Simulation summary

At the r2SCAN ΔSCF level, an O atom (of a hydroxyl; neighbours Ga at 1.92 Å (which has 5 O), Zn at 2.04 Å (5 O); H at 0.963 Å; 0.96 Å from the defect) at interstitial H (charge -1; as a hydroxyl; nearest metals Zn at 2.5 Å, Ga at 2.5 Å, Ga at 2.5 Å, Ga at 2.6 Å and Ga at 2.8 Å) in amorphous gallium zinc oxide with an atomic Ga:Zn ratio of 5:1 (remark: a learned potential made the glass; metals trap two of the electrons; includes a lasting rearrangement of the glass; without the cell's charged background, about 0.2 eV higher per unit of positive charge) shows an O 1s core-level binding energy shift relative to the O average in the defect-free film of 0.82 eV.

At the r2SCAN ΔSCF on HSE06 geometries level, an O atom (bonded to 2 Zn at 1.95 to 1.97 Å and 1 Hf at 2.06 Å; 3.1 Å from the defect's centre; 0.5 Å into the amorphous InGaZn4O7 from the interface) at an O vacancy (charge 0; 2.7 Å into the amorphous InGaZn4O7 from the interface) in a stack of a-HfO2/a-InGaZn4O7 stack (remark: atoms' shifts narrowly missed their lab check; one small model of the interface) shows an O 1s core-electron binding energy shift (ΔCEBE), zeroed at the interior average of the amorphous InGaZn4O7 film without the defect of -0.28 eV.

At the HSE06 ΔSCF on r2SCAN geometries level, an O atom (neighbours Ga at 1.87 Å (which has 4 O), In at 2.14 Å (4 O), In at 2.15 Å (5 O); 3.89 Å from the defect) at interstitial H (charge -1; as H on metal; nearest metals In at 1.8 Å, In at 2.3 Å, Ga at 2.4 Å, Ga at 2.7 Å and Ga at 3.1 Å) in a-InGaZnO (In:Ga:Zn = 1:3:2) (remark: not checked against measurements; a learned potential made the glass; usually not the lowest form at this charge; includes a lasting rearrangement of the glass; without the cell's charged background, about 0.2 eV higher per unit of positive charge) shows an O 1s core-level binding energy shift relative to the O average in the defect-free film of -0.06 eV.

According to HSE06 ΔSCF on r2SCAN geometries, a random atom in a-InGaZnO (In:Ga:Zn = 1:1:2) (pristine structure) (remark: not checked against measurements; a learned potential made the glass) has an average O 1s chemical shift from the mean oxygen binding energy in the defect-free film (64 sites) of -0.04 eV, an O 1s core-level shift (CLS) from the mean O 1s BE of the defect-free film, minimum across 64 sites of -1.02 eV, a XPS binding-energy shift of O 1s from the oxygen average in the defect-free film (highest value among 64 sites) of 1.54 eV, a 1σ spread of the O 1s core-level binding-energy shift over 64 sites of 0.45 eV and a mean core-level binding-energy shift ΔEB of O 1s (5 sites bonded to 2 Ga and 1 Zn, zero at the O average of the defect-free film) of 0.35 eV.

At the PBEsol ΔSCF on r2SCAN+rVV10 geometries level, a surface O atom (bonded to 3 La, and to Al of the adsorbate; 0.8 Å below the adsorbate-free surface's top heavy atom) beside the adsorbed product of the step O-AlMe2* + H2O → O-AlMe(OH)* + CH4 (earlier: AlMe3 monomer binds at O-H and loses Me as CH4) on hydroxyl-terminated hexagonal La2O3(0001) with a surface OH density of 10.0 nm⁻² (θ = 0.83 nm⁻²) (remark: its lab check passed, but had no case like this; one of several forms of this termination; the surface is metastable, as it has a lower form; the substrate's O line converged slowly; the product may have lower forms; a little less sure, as it converged slowly) shows an O 1s chemical shift referenced to the substrate's own O 1s line of 0.69 eV.

According to HSE06 ΔSCF, an O atom (bonded to 1 Si at 1.61 Å and 2 Hf at 2.16 to 2.22 Å; 3.9 Å from the defect's centre; 1.0 Å into the amorphous HfO2 from the interface) at an O vacancy with added H (charge -1; 1.5 Å into the amorphous HfO2 from the interface) in a stack of a-HfO2/a-SiO2 stack (remark: atoms' shifts narrowly missed their lab check; one small model of the interface) has an O 1s core-electron binding energy shift (ΔCEBE), zeroed at the interior average of the amorphous HfO2 film without the defect of 0.65 eV.

At the PBEsol ΔSCF on r2SCAN+rVV10 geometries level, an O atom (in C5H12CuNO; bonded to C and Cu) of the adsorbed product of the step Si-H* + Cu(dmap)2 → Si-Cu(dmap)* + Hdmap (dmap = 1-dimethylamino-2-propoxo) on H-terminated Si(100)-(2×1) (one H per dimer atom) (θ = 0.85 nm⁻²) (remark: not checked against measurements; the product may have lower forms) shows a ΔBE(O 1s) vs. gas-phase H2O (reference O bonded to 2 H) of -5.49 eV.

According to LAK ΔSCF on r2SCAN geometries, an O atom (bonded to 2 Al at 1.77 to 1.87 Å and 1 W at 2.53 Å; bonded to the added W; 4.6 Å into the amorphous Al2O3 from the electrode's outer plane) at W on Al's site (2.4 Å into the amorphous Al2O3 from the electrode's outer plane) in a stack of amorphous Al2O3 sandwiched between W(110) electrodes with 6.2 additional O atoms/nm² (remark: atoms' shifts narrowly missed their lab check; one small model of the interface; the stack has a lower, rebuilt form; includes a wider rearrangement of the stack) has an O 1s binding energy shift with respect to the same atom without the defect of -2.21 eV.